trigonal GeBi$_{3}$SbTe$_{7}$ (P3m1), neutral Te self-interstitial, 36-atom cell, from the pure elements by rev-vdW-DF2 (remark: doubtful) → formation enthalpy 1.94 eV
trigonal In$_{2}$AlP$_{3}$ (P3m1), neutral In monovacancy (site 2 of 2), 24-atom cell, from the pure elements by PBEsol (remark: doubtful) → formation enthalpy 3.99 eV